Computed values

Formula & Case & Method & Remark & Energy of the transition state less that on the clean surface, both relative to the gas [eV] \\
\hline
the reaction MoCl* → Mo* + Cl* on Mo(321) precovered with 7.2 Cl per nm² & 1.11 nm² cell & RPBE//rev-vdW-DF2 & the barrier may be far too high, as the path may not begin at the reactant's lowest pose; the saddle has no imaginary mode on a rigid slab; the layer rearranges into a higher form than its reference, and a lower one may exist & 3.12 \\
the reaction HCOOH* → HCO* + OH* on Ru(0001) precovered with 1.9 (Cp) per nm² & 1.59 nm² cell & rev-vdW-DF2 & this method missed its lab check on clean surfaces' barriers; a reactant or product has no intact minimum; the clean surface's cell may differ in width & -0.13 \\
Langmuir–Hinshelwood step N₂H₄* + F* → NH₂NH* + HF* on the (111) surface of Ir precovered with 11.6 F per nm² & 1.03 nm² cell & RPBE//rev-vdW-DF2 & - & -1.05 \\
reaction RhCp(CO)2* + O* → Rh(cyclo[CCHCHCHCH])(CO)2* + OH* on Rh(111) precovered with 5.1 O per nm² & 1.57 nm² cell & optB88-vdW//rev-vdW-DF2 & the same calculation in rev-vdW-DF2 missed its lab check on clean surfaces' barriers; the clean surface's cell may differ in width; it binds differently on the clean surface & 1.64 \\
reaction AlCl* → Al* + Cl* on Al/Ni-terminated NiAl(110) precovered with 10.7 O per nm² & 0.94 nm² cell & RPBE//rev-vdW-DF2 & the surface itself rearranges; only an estimate, as no saddle converged; the clean surface's value is doubtful; the top lies below the separated reactants or products & -1.66 \\
the reaction Cu(dmap)2* → Cu(CH3N(CH3)CH2CH(CH2)O)(dmap)* + H* on Al-terminated θ-CuAl2(001) precovered with 1.1 dmap per nm² & 1.83 nm² cell, dmap: 1-dimethylamino-2-propoxide & optB88-vdW//rev-vdW-DF2 & the same calculation in rev-vdW-DF2 missed its lab check on clean surfaces' barriers; the surface itself rearranges; it binds differently on the clean surface & 0.29 \\